Calculated properties

formula  symmetry  system  method  remark  result
MoSeI  F-43m  -  r2SCAN+rVV10  -  magnetic moment 0.00 μB per atom
Mn₂Rh₃Sb  P3̄m1  -  r2SCAN  -  heat of formation -0.52 eV/atom
Ca₂NiAu  P1̄  -  r2SCAN  -  incompressibility 49 GPa
LaBe₂PN₄  P3₁21  -  r2SCAN  -  heat of formation -1.20 eV/atom
ordered Rb₀.₅Na₀.₅TaO₃  P4/mmm  -  r2SCAN  -  heat of formation -2.85 eV/atom
ScSnS₂Br  Pnma  -  r2SCAN+rVV10  -  modulus of rigidity (G) 16 GPa; tensile modulus 40 GPa
Li2MgO2  Ibca  -  r2SCAN  -  heat of formation -2.30 eV/atom
ordered In₀.₂₅Al₀.₇₅N  Cm  copper in an interstitial position  a hydrogen-like model (on r2SCAN's band mass)  a hydrogen-like estimate  donor transition level below the conduction band minimum 0.04 eV; deepest defect level measured from the nearest band edge 0.04 eV
Ba₃Sc₂O₅I₂  I4/mmm  -  r2SCAN  -  volume per atom 21.9 Å³/atom
ordered ReTe₁.₂₅S₀.₇₅  R3m  -  r2SCAN+rVV10  -  volume per atom 22.1 Å³/atom
La₂HfO₅  Pnma  -  HSE06  -  computed minimum vertical gap between the valence and conduction bands 5.61 eV
ZrAl₁₂  R3̄  -  RPBE  -  N adsorption energy (RPBE) -1.21 eV